Computed values

1. Pb₃S₂Te₃Zn₂ (space group Cm, #8), neutral Pb-on-Te antisite (Pb_Te) (site 3 of 3), 30-atom supercell, referenced to the pure elements: LDA (remark: doubtful: it includes the strain energy of another functional's geometry) formation energy 1.86 eV